Relaxed structures from a DFT study of SiHCl3 adsorbed on Ru/Si-terminated CsCl-type RuSi(110) precovered with 16.5 Ru per nm²

They can include metastable forms and reference structures, such as a clean host or a free molecule. Learned potentials proposed many of the starting structures, and made any amorphous part.

A slab (Cl3HRu48Si33), relaxed in rev-vdW-DF2 with the first 32 atoms held:
85
Lattice="10.1525 0 0 -3.3842 9.5719 0 0 0 27.5" pbc="T T F"
Ru 0.846 1.196 6
Si 3.384 1.196 6
Ru 5.922 1.196 6
Si 8.46 1.196 6
Si 0 3.59 6
Ru 2.538 3.59 6
Si 5.076 3.59 6
Ru 7.614 3.59 6
Ru -0.846 5.982 6
Si 1.692 5.982 6
Ru 4.23 5.982 6
Si 6.768 5.982 6
Si -1.692 8.375 6
Ru 0.846 8.375 6
Si 3.384 8.375 6
Ru 5.922 8.375 6
Si 0 0 8.072
Ru 2.538 0 8.072
Si 5.076 0 8.072
Ru 7.614 0 8.072
Ru -0.846 2.393 8.072
Si 1.692 2.393 8.072
Ru 4.23 2.393 8.072
Si 6.768 2.393 8.072
Si -1.692 4.786 8.072
Ru 0.846 4.786 8.072
Si 3.384 4.786 8.072
Ru 5.922 4.786 8.072
Ru -2.538 7.179 8.072
Si 0 7.179 8.072
Ru 2.538 7.179 8.072
Si 5.076 7.179 8.072
Ru 0.809 1.222 10.126
Si 3.379 1.19 10.137
Ru 5.884 1.223 10.122
Si 8.46 1.197 10.149
Si 0 3.589 10.149
Ru 2.577 3.563 10.123
Si 5.082 3.595 10.136
Ru 7.652 3.563 10.127
Ru -0.884 6.01 10.123
Si 1.683 5.97 10.134
Ru 4.189 6.012 10.124
Si 6.765 5.976 10.136
Ru 0.886 8.347 10.126
Ru 5.96 8.348 10.123
Si -1.688 8.382 10.137
Si 3.393 8.388 10.134
Ru 2.535 0.002 12.092
Ru 0.847 4.789 12.089
Ru 5.924 4.785 12.087
Ru 4.228 9.57 12.089
Si 5.077 0.001 12.226
Si 10.147 0.007 12.237
Si 1.684 2.396 12.237
Si 6.783 2.395 12.245
Si 3.386 4.787 12.227
Si 8.463 4.772 12.245
Si -0.001 7.178 12.226
Si 5.076 7.177 12.226
Ru -0.847 2.394 12.297
Ru 4.232 2.393 12.261
Ru -2.537 7.178 12.262
Ru 2.539 7.179 12.273
Ru 0.962 1.115 14.139
Ru 6.056 1.089 14.133
Ru 2.41 3.696 14.13
Ru -0.701 5.893 14.133
Ru 4.376 5.88 14.139
Ru 0.702 8.477 14.136
Ru 5.779 8.461 14.13
Ru 7.475 3.688 14.157
Ru 3.502 1.369 14.548
Ru 4.949 3.41 14.548
Ru 6.895 6.163 14.549
Ru -1.815 8.208 14.548
Ru 1.817 6.16 14.552
Ru 3.257 8.198 14.554
Ru 8.566 1.353 14.67
Ru -0.113 3.436 14.671
Cl 8.512 0.912 17.173
Cl 0.293 3.653 17.17
Cl 7.138 3.934 17.819
Si 8.782 2.774 18.051
H 9.089 2.56 19.479

A slab (Cl3HRu48Si33), relaxed in rev-vdW-DF2 with the first 32 atoms held:
85
Lattice="10.1525 0 0 -3.3842 9.5719 0 0 0 27.5" pbc="T T F"
Ru 0.846 1.196 6
Si 3.384 1.196 6
Ru 5.922 1.196 6
Si 8.46 1.196 6
Si 0 3.59 6
Ru 2.538 3.59 6
Si 5.076 3.59 6
Ru 7.614 3.59 6
Ru -0.846 5.982 6
Si 1.692 5.982 6
Ru 4.23 5.982 6
Si 6.768 5.982 6
Si -1.692 8.375 6
Ru 0.846 8.375 6
Si 3.384 8.375 6
Ru 5.922 8.375 6
Si 0 0 8.072
Ru 2.538 0 8.072
Si 5.076 0 8.072
Ru 7.614 0 8.072
Ru -0.846 2.393 8.072
Si 1.692 2.393 8.072
Ru 4.23 2.393 8.072
Si 6.768 2.393 8.072
Si -1.692 4.786 8.072
Ru 0.846 4.786 8.072
Si 3.384 4.786 8.072
Ru 5.922 4.786 8.072
Ru -2.538 7.179 8.072
Si 0 7.179 8.072
Ru 2.538 7.179 8.072
Si 5.076 7.179 8.072
Ru 0.874 1.175 10.132
Si 3.394 1.202 10.134
Ru 5.96 1.172 10.113
Si 8.461 1.203 10.137
Si -0.004 3.58 10.133
Ru 2.503 3.612 10.117
Ru 7.582 3.611 10.133
Ru -0.813 5.96 10.122
Si 1.706 5.988 10.137
Ru 4.259 5.96 10.115
Si -1.699 8.361 10.144
Ru 0.819 8.398 10.118
Si 3.379 8.368 10.143
Ru 5.888 8.4 10.13
Si 5.072 3.591 10.162
Si 6.76 5.978 10.162
Ru 4.221 2.375 12.077
Ru 9.293 2.399 12.125
Ru -2.537 7.185 12.116
Ru 2.543 7.162 12.097
Si 5.059 0.002 12.225
Si 10.139 0.002 12.218
Si 1.722 2.39 12.214
Si 6.734 2.423 12.244
Ru 0.853 4.77 12.248
Si 8.442 4.801 12.213
Si 0.017 7.177 12.214
Si 5.068 7.173 12.235
Ru 7.58 0.021 12.262
Si 3.408 4.782 12.261
Ru 5.901 4.812 12.273
Ru -0.841 9.538 12.259
Ru 5.828 1.25 14.133
Ru 0.786 1.277 14.112
Ru 2.66 3.495 14.134
Ru 7.708 3.55 14.129
Ru -0.928 6.063 14.109
Ru 0.988 8.287 14.138
Ru 6.044 8.297 14.119
Ru 4.109 6.101 14.219
Ru 8.424 1.099 14.487
Ru 0.094 3.698 14.481
Ru -1.596 8.486 14.511
Ru 1.519 5.741 14.564
Ru 3.585 8.641 14.619
Ru 3.212 0.922 14.68
Ru 6.764 5.894 14.67
Ru 5.209 3.716 14.752
H 2.903 6.938 15.288
Cl 4.712 1.891 16.263
Si 4.944 5.362 16.335
Cl 6.902 6.032 17.144
Cl 3.796 5.38 18.052

A slab (Cl3HRu48Si33), relaxed in rev-vdW-DF2 with the first 32 atoms held:
85
Lattice="10.1525 0 0 -3.3842 9.5719 0 0 0 27.5" pbc="T T F"
Ru 0.846 1.196 6
Si 3.384 1.196 6
Ru 5.922 1.196 6
Si 8.46 1.196 6
Si 0 3.59 6
Ru 2.538 3.59 6
Si 5.076 3.59 6
Ru 7.614 3.59 6
Ru -0.846 5.982 6
Si 1.692 5.982 6
Ru 4.23 5.982 6
Si 6.768 5.982 6
Si -1.692 8.375 6
Ru 0.846 8.375 6
Si 3.384 8.375 6
Ru 5.922 8.375 6
Si 0 0 8.072
Ru 2.538 0 8.072
Si 5.076 0 8.072
Ru 7.614 0 8.072
Ru -0.846 2.393 8.072
Si 1.692 2.393 8.072
Ru 4.23 2.393 8.072
Si 6.768 2.393 8.072
Si -1.692 4.786 8.072
Ru 0.846 4.786 8.072
Si 3.384 4.786 8.072
Ru 5.922 4.786 8.072
Ru -2.538 7.179 8.072
Si 0 7.179 8.072
Ru 2.538 7.179 8.072
Si 5.076 7.179 8.072
Ru 0.88 1.171 10.128
Si 3.387 1.199 10.143
Ru 5.96 1.171 10.12
Si 8.463 1.199 10.141
Si -0.003 3.58 10.136
Ru 2.498 3.618 10.118
Si 5.067 3.584 10.134
Ru 7.581 3.615 10.126
Ru -0.812 5.958 10.127
Si 1.702 5.989 10.134
Ru 4.27 5.954 10.118
Si 6.772 5.993 10.136
Si -1.695 8.373 10.142
Ru 0.808 8.401 10.121
Si 3.382 8.373 10.144
Ru 5.889 8.399 10.128
Ru 4.233 2.408 12.075
Ru 9.3 2.377 12.108
Ru -2.53 7.195 12.111
Ru 2.534 7.164 12.077
Si 5.078 0.002 12.231
Si 1.7 2.384 12.232
Si 6.765 2.397 12.236
Si -1.692 4.786 12.206
Si 0.003 7.175 12.239
Si 5.065 7.185 12.23
Si 0.001 0 12.252
Ru 2.555 0.009 12.275
Ru 0.85 4.769 12.258
Si 3.383 4.785 12.267
Ru 5.919 4.802 12.258
Ru 4.214 9.565 12.271
Ru 5.77 1.312 14.129
Ru 7.754 3.537 14.129
Ru -0.983 6.035 14.132
Ru 0.993 8.263 14.127
Ru 6.016 8.283 14.148
Ru 0.74 1.289 14.151
Ru 2.686 3.44 14.157
Ru 4.085 6.121 14.157
Ru 8.38 1.109 14.516
Ru 5.186 3.765 14.535
Ru 1.588 5.808 14.532
Ru -1.618 8.465 14.515
Ru 0.144 3.765 14.557
Ru 6.628 5.811 14.556
Ru 3.233 0.921 14.7
Ru 3.536 8.658 14.705
Cl 3.6 0.887 17.243
Cl 2.971 8.404 17.193
Cl 6.698 2.161 17.736
Si 5.505 0.548 18.02
H 5.321 0.262 19.457

A slab (Cl3HRu48Si33), relaxed in rev-vdW-DF2 with the first 32 atoms held:
85
Lattice="10.1525 0 0 -3.3842 9.5719 0 0 0 27.5" pbc="T T F"
Ru 0.846 1.196 6
Si 3.384 1.196 6
Ru 5.922 1.196 6
Si 8.46 1.196 6
Si 0 3.59 6
Ru 2.538 3.59 6
Si 5.076 3.59 6
Ru 7.614 3.59 6
Ru -0.846 5.982 6
Si 1.692 5.982 6
Ru 4.23 5.982 6
Si 6.768 5.982 6
Si -1.692 8.375 6
Ru 0.846 8.375 6
Si 3.384 8.375 6
Ru 5.922 8.375 6
Si 0 0 8.072
Ru 2.538 0 8.072
Si 5.076 0 8.072
Ru 7.614 0 8.072
Ru -0.846 2.393 8.072
Si 1.692 2.393 8.072
Ru 4.23 2.393 8.072
Si 6.768 2.393 8.072
Si -1.692 4.786 8.072
Ru 0.846 4.786 8.072
Si 3.384 4.786 8.072
Ru 5.922 4.786 8.072
Ru -2.538 7.179 8.072
Si 0 7.179 8.072
Ru 2.538 7.179 8.072
Si 5.076 7.179 8.072
Ru 0.812 1.22 10.123
Si 3.382 1.185 10.133
Ru 5.885 1.223 10.112
Si 8.454 1.188 10.144
Si 0.002 3.593 10.139
Ru 2.561 3.573 10.13
Si 5.087 3.595 10.133
Ru 7.649 3.565 10.123
Ru -0.871 6 10.132
Si 1.689 5.979 10.139
Ru 4.197 6.007 10.124
Si 6.758 5.977 10.135
Ru 5.96 8.349 10.113
Si -1.69 8.386 10.135
Ru 0.88 8.351 10.123
Si 3.39 8.385 10.144
Ru 2.539 0 12.099
Ru 7.614 0.001 12.072
Ru 5.923 4.785 12.099
Si 1.695 2.383 12.221
Ru 4.252 2.378 12.237
Ru 0.846 4.786 12.16
Si 3.395 4.787 12.22
Si 8.449 4.784 12.222
Si -0.003 7.191 12.222
Ru 7.592 7.195 12.244
Si 10.14 0.009 12.257
Ru -0.843 2.396 12.259
Si 6.779 2.381 12.258
Ru 2.537 7.176 12.261
Si 5.064 7.188 12.256
Si 1.706 9.565 12.258
Ru 0.995 1.131 14.147
Ru 2.469 3.638 14.125
Ru 7.507 3.7 14.149
Ru -0.779 5.936 14.124
Ru 4.342 5.864 14.147
Ru 0.705 8.44 14.149
Ru 6.113 1.061 14.164
Ru 5.725 8.514 14.157
Ru 3.54 1.346 14.52
Ru 4.988 3.393 14.52
Ru -0.053 3.513 14.491
Ru 1.746 6.058 14.493
Ru 6.856 6.178 14.525
Ru -1.848 8.228 14.526
Ru 8.652 1.462 14.702
Ru 3.197 8.106 14.702
Cl 8.713 1.293 17.196
Cl 3.383 8.101 17.198
Cl 5.437 1.53 17.968
Si 7.09 0.369 18.114
H 7.464 0.107 19.52

A slab (Cl3HRu48Si33), relaxed in rev-vdW-DF2 with the first 32 atoms held:
85
Lattice="10.1525 0 0 -3.3842 9.5719 0 0 0 27.5" pbc="T T F"
Ru 0.846 1.196 6
Si 3.384 1.196 6
Ru 5.922 1.196 6
Si 8.46 1.196 6
Si 0 3.59 6
Ru 2.538 3.59 6
Si 5.076 3.59 6
Ru 7.614 3.59 6
Ru -0.846 5.982 6
Si 1.692 5.982 6
Ru 4.23 5.982 6
Si 6.768 5.982 6
Si -1.692 8.375 6
Ru 0.846 8.375 6
Si 3.384 8.375 6
Ru 5.922 8.375 6
Si 0 0 8.072
Ru 2.538 0 8.072
Si 5.076 0 8.072
Ru 7.614 0 8.072
Ru -0.846 2.393 8.072
Si 1.692 2.393 8.072
Ru 4.23 2.393 8.072
Si 6.768 2.393 8.072
Si -1.692 4.786 8.072
Ru 0.846 4.786 8.072
Si 3.384 4.786 8.072
Ru 5.922 4.786 8.072
Ru -2.538 7.179 8.072
Si 0 7.179 8.072
Ru 2.538 7.179 8.072
Si 5.076 7.179 8.072
Ru 0.848 1.195 10.105
Ru 5.904 1.218 10.124
Si 8.444 1.193 10.112
Si -0.003 3.606 10.112
Ru 2.566 3.574 10.124
Ru 7.626 3.582 10.123
Ru -0.873 5.993 10.124
Si 1.702 5.96 10.119
Ru 4.21 5.997 10.094
Ru 0.852 8.371 10.112
Si 3.409 8.373 10.119
Ru 5.947 8.354 10.124
Si 3.393 1.208 10.158
Si 5.071 3.595 10.177
Si 6.761 5.985 10.177
Si -1.7 8.363 10.157
Ru 7.623 0.003 12.115
Ru -0.809 2.366 12.13
Ru 0.845 4.777 12.114
Ru 5.884 4.812 12.103
Ru 2.523 7.19 12.145
Ru 2.535 0 12.192
Si 5.089 0.048 12.173
Si 1.735 2.421 12.194
Si -0.04 7.151 12.173
Si 6.756 9.522 12.193
Ru 4.236 2.401 12.27
Ru 7.609 7.168 12.272
Si 6.816 2.447 12.351
Si 8.424 4.721 12.354
Si 3.41 4.851 12.379
Si 5.024 7.131 12.381
Ru 0.886 8.348 14.047
Ru 0.8 1.228 14.063
Ru 5.947 1.067 14.156
Ru 2.446 3.564 14.177
Ru -0.712 6.003 14.156
Ru 5.917 8.47 14.177
Ru 7.161 3.903 14.306
Ru 8.447 1.481 14.384
Ru -0.273 3.507 14.385
Ru 1.917 6.045 14.391
Ru 3.4 8.145 14.389
Ru 3.314 1.082 14.534
Ru 4.755 5.609 14.518
Ru -1.609 8.477 14.532
Ru 4.724 3.004 15.077
Ru 7.202 6.504 15.073
H 3.417 6.559 15.389
Si 4.972 5.456 16.779
Cl 5.083 3.32 17.419
Cl 7.022 6.063 17.417
Cl 3.844 6.251 18.325
